Computed values

## underdense amorphous InGaZnO₄ of density 5.53 g/cm³, In atom (neighbours O at 2.09, 2.12, 2.22 and 2.32 Å; H at 2.13 Å; nearest metal Zn at 3.00 Å; 2.13 Å from the defect) with the most spin in its sphere at an O vacancy holding one H (charge 0; as H on metal; the missing O was bonded to 1 In and 2 Ga; nearest metals Ga at 1.7 Å, In at 2.3 Å, Ga at 2.5 Å, Ga at 3.5 Å and Zn at 3.6 Å)
LAK on r²SCAN geometries results
remark: a learned potential made the glass; it may ionize in a larger cell; this form is never the stable one in HSE06
atomic s spin population ρs in the PAW sphere: 0.115 electrons
np↑ − np↓ within the atomic PAW sphere: 0.065 electrons
spin-up minus spin-down d occupation in the atom's PAW sphere: 0.004 electrons